atomic O adsorbed on α-cristobalite SiO2(101) with 4.9 NH2 per nm², coverage of 0.61 nm⁻²
functional: ωB97M-V//r²SCAN+rVV10
remark: not checked against measurements; the surface is metastable, as it has a lower form; at best metastable, as a reacted form is lower in r2SCAN+rVV10
E_ad (negative values indicate attraction to the surface): -1.95 eV
adsorption energy with respect to 1/2 O2(g): 0.72 eV